DFT results

HISS gives a GaIrSc(100) slab (space group Pnma) (slab thickness = 9.5 Å) a work function of 3.21 eV.